amorphous SiO2 with 4.1 OH per nm², (ethylcyclopentadienyl)(pyrrolyl)ruthenium adsorbed, 1.45 nm² cell, gas at 10 Pa / transition-state theory on HSE06-D3(BJ)//r2SCAN+rVV10 (remark: not checked against measurements; one patch of a glass that a learned potential made; the slab has a lower form) / log₁₀ of the equilibrium fractional surface coverage of the undissociated molecule at 250 °C, reactions excluded: -0.2